4H-SiC(000-1) with one H on each top C atom, after adsorbing 6.1 HCl per nm², 0.98 nm² cell / r2SCAN+rVV10 (remark: a rebuilt layer, which a real surface needn't reach; from a provisional projection; on the hexagonally stacked one of this polytype's two terraces) / mean ICOHP of the intact back bonds to C before the modification (lifted surface Si bonded to 3 Cl of the added atoms) -7.27 eV / mean ICOHP of the intact back bonds to C after the modification (lifted surface Si bonded to 3 Cl of the added atoms) -7.30 eV